Calculations on Pt₂CaCs₂ [Ibam, No. 72] with r2SCAN+rVV10 yield a net magnetization of 0.00 μ_B/atom.
With r2SCAN meta-GGA, we obtain for BaF₂ [P6̄2m, No. 189] a net magnetization of 0.00 μ_B/atom.
Calculations on ZnIn2SiP4 [I-42m] with r2SCAN+rVV10 yield a net magnetization of 0.00 μ_B/atom.
Calculations on BeMgSi₂N₄ [Pc, No. 7] with HSE06 hybrid DFT yield a net magnetization of 0.00 μ_B/atom.
Calculations on AlSi₂B₂O₆N₂H [C2, No. 5] with r2SCAN meta-GGA yield a net magnetization of 0.00 μ_B/atom.
Calculations on MoWTe₄ [Pmmn, No. 59] with vdW-DF-cx yield a net magnetization of 0.00 μ_B/atom.
With r2SCAN meta-GGA, we obtain for KGe₃Si₂ [C2/m, No. 12] a net magnetization of 0.00 μ_B/atom.
With r2SCAN meta-GGA, we obtain for Al₂BeBa₂Si₃O₁₂ [R3, No. 146] a net magnetization of 0.00 μ_B/atom.